DFT results

According to rev-vdW-DF2, AgIn2SbTe2 (space group I-4m2, No. 119) has a minimum optical phonon frequency ω_min at the Γ point (imaginary modes negative) of 30.87 cm⁻¹.
According to rVV10, Hf3Te2 (space group I4/mmm, No. 139) (+0.75% biaxial strain in the (001) plane) has a minimum optical phonon frequency ω_min at the Γ point (imaginary modes negative) of 56.71 cm⁻¹.
At the PBEsol level, K4TlF5 (space group I4, No. 79) (on the lattice of Rb4TlF5) shows a minimum optical phonon frequency ω_min at the Γ point (imaginary modes negative) of 32.65 cm⁻¹, a mean electronic dielectric constant ε_∞ of 2.292, an isotropically averaged refractive index n(λ → ∞) of 1.514 and a refractive index difference n_e − n_o of 0.018.
According to r2SCAN, Ga3NPSb (space group P3m1, No. 156) has a minimum optical phonon frequency ω_min at the Γ point (imaginary modes negative) of 49.82 cm⁻¹.
According to PBEsol, Sr4ZnCdBi4 (space group Cm, No. 8) (+3.6% biaxial strain in the (001) plane, other dimensions held) has a minimum optical phonon frequency ω_min at the Γ point (imaginary modes negative) of 39.20 cm⁻¹.
According to r2SCAN, Be3CdZn3S7 (space group R3m) has a minimum optical phonon frequency ω_min at the Γ point (imaginary modes negative) of 35.00 cm⁻¹, an orientation-averaged phonon thermal conductivity at 300 K of 11.52 W/(m·K), a κ_L perpendicular to c at 300 K of 14.03 W/(m·K), a κ_ph ∥ c at 300 K of 6.499 W/(m·K) and an average lattice thermal conductivity of the isotopically pure crystal at 300 K of 12.16 W/(m·K).
At the HSE06 level, Nb2PtAu (space group P4/mmm, No. 123) shows a minimum optical phonon frequency ω_min at the Γ point (imaginary modes negative) of 55.16 cm⁻¹.
At the PET-OMAD-S (machine-learned potential) level, Sc2Te3 (space group C2/c, No. 15) (at 2 GPa) shows a minimum optical phonon frequency ω_min at the Γ point (imaginary modes negative) of 39.03 cm⁻¹.
According to r2SCAN, Cs2MgH4 (space group I4/mmm, No. 139) (-1.6% uniaxial strain along [100]) has a minimum optical phonon frequency ω_min at the Γ point (imaginary modes negative) of 61.63 cm⁻¹.
According to PBEsol, rock-salt InP (-2.25% uniaxial strain along [111]) has a minimum optical phonon frequency ω_min at the Γ point (imaginary modes negative) of 173.6 cm⁻¹.
According to PET-OMat-S (machine-learned potential), GeSi6C (space group R3m, No. 160) has a minimum optical phonon frequency ω_min at the Γ point (imaginary modes negative) of 87.58 cm⁻¹.
At the HSEsol+SOC level, NiSi (space group P4/nmm, No. 129) (on the lattice of PdSi) shows a minimum optical phonon frequency ω_min at the Γ point (imaginary modes negative) of 132.4 cm⁻¹.
According to r2SCAN+D3(BJ), Ba2LaNbO6 (space group C2/m, No. 12) (+2% uniaxial strain along [010], other dimensions held) has a minimum optical phonon frequency ω_min at the Γ point (imaginary modes negative) of 49.75 cm⁻¹, a mean electronic dielectric constant ε_∞ of 4.480 and an isotropically averaged refractive index n(λ → ∞) of 2.116.
According to PET-MAD-S 1.6 (machine-learned potential), Zr2N2Te (space group P63/mmc, No. 194) (-1% biaxial strain in the (0001) plane) has a minimum optical phonon frequency ω_min at the Γ point (imaginary modes negative) of 63.14 cm⁻¹.
According to LDA, InGa2AlSb4 (space group Amm2) has a minimum optical phonon frequency ω_min at the Γ point (imaginary modes negative) of 31.32 cm⁻¹.
According to r2SCAN, Ga2AlBP4 (space group R3m) has a minimum optical phonon frequency ω_min at the Γ point (imaginary modes negative) of 73.22 cm⁻¹.
At the PBEsol level, BaPdIn2 (space group Cmcm, No. 63) shows a minimum optical phonon frequency ω_min at the Γ point (imaginary modes negative) of 49.18 cm⁻¹.
At the rev-vdW-DF2 level, TlHSe (space group Pm, No. 6) shows a minimum optical phonon frequency ω_min at the Γ point (imaginary modes negative) of 46.30 cm⁻¹.
At the PBEsol level, ZrPt3B (space group Pm-3m) shows a minimum optical phonon frequency ω_min at the Γ point (imaginary modes negative) of -118.5 cm⁻¹.
At the PBEsol level, TlScF6 (space group R-3, No. 148) (at 10 GPa) shows a minimum optical phonon frequency ω_min at the Γ point (imaginary modes negative) of 42.60 cm⁻¹.
According to PBEsol, Hf2TiMnAl3 (space group P6mm, No. 183) has a minimum optical phonon frequency ω_min at the Γ point (imaginary modes negative) of 117.4 cm⁻¹.
At the HSE06 level, Cd2HgZnSe3S (space group Pmm2, No. 25) (+2.4% biaxial strain in the (001) plane, other dimensions held) shows a minimum optical phonon frequency ω_min at the Γ point (imaginary modes negative) of 33.49 cm⁻¹.
At the MACE-MPA-0 (machine-learned potential) level, CdMnS2 (space group Pmm2, No. 25) (remark: not the ground state) shows a minimum optical phonon frequency ω_min at the Γ point (imaginary modes negative) of 33.73 cm⁻¹.
According to HSE06, Sc2PbSnO6 (space group R3) (+2% biaxial strain in the (0001) plane) has a minimum optical phonon frequency ω_min at the Γ point (imaginary modes negative) of 74.61 cm⁻¹.
According to r2SCAN, Mg3CuS3Se (space group Cm, No. 8) (on the lattice of Mg3CdS3Se) has a minimum optical phonon frequency ω_min at the Γ point (imaginary modes negative) of 76.12 cm⁻¹.
At the r2SCAN level, RbLiBr2 (space group Immm, No. 71) (+1.5% uniaxial strain along [100]) shows a minimum optical phonon frequency ω_min at the Γ point (imaginary modes negative) of 27.22 cm⁻¹, a mean electronic dielectric constant ε_∞ of 2.595 and an isotropically averaged refractive index n(λ → ∞) of 1.611.
At the HSE06 level, bridgmanite (MgSiO3) (space group Pnma, No. 62) shows a minimum optical phonon frequency ω_min at the Γ point (imaginary modes negative) of 179.2 cm⁻¹.
At the PBEsol level, SnGe4C (space group I-4m2, No. 119) (at 2 GPa) shows a minimum optical phonon frequency ω_min at the Γ point (imaginary modes negative) of 42.07 cm⁻¹.
According to vdW-DF-cx, Rb4SSe (space group P4/mmm, No. 123) has a minimum optical phonon frequency ω_min at the Γ point (imaginary modes negative) of 47.63 cm⁻¹.
According to HSE06, Ca4Bi6O13 (space group Amm2, No. 38) (at 20 GPa) has a minimum optical phonon frequency ω_min at the Γ point (imaginary modes negative) of 60.64 cm⁻¹.
According to r2SCAN, Ga5AlN2P4 (space group P3m1, No. 156) (+1.6% biaxial strain in the (11-20) plane) has a minimum optical phonon frequency ω_min at the Γ point (imaginary modes negative) of 53.12 cm⁻¹.
At the PBEsol level, BeZn3S4 (space group P-43m, No. 215) shows a minimum optical phonon frequency ω_min at the Γ point (imaginary modes negative) of 92.35 cm⁻¹, a mean electronic dielectric constant ε_∞ of 5.907, an isotropically averaged refractive index n(λ → ∞) of 2.430 and a refractive index difference n_e − n_o of 0.000.